First-principles data

| Formula | Case | Functional | Remark | Result |
|---|---|---|---|---|
| gas-phase dissociation MoCl4(NMe2)⁺ → MoCl4⁺ + NMe2 | - | ωB97M-V//ωB97X-D3(BJ) | not checked against measurements | energy of dissociation at 0 K 2.08 eV |
| adsorbate-free W(110) surface | ordered monolayer of the phosphonic acid C12H24F3O3P (R-PO(OH)2 → RPO3H* + ½ H2, R = 12,12,12-trifluorododecyl), packing density 4.72 molecules/nm², 1 per supercell | BEEF-vdW on rev-vdW-DF2 geometries | this kind of calculation missed its lab check; such changes were mostly too negative | work function shift ΔΦ on coating -1.52 eV |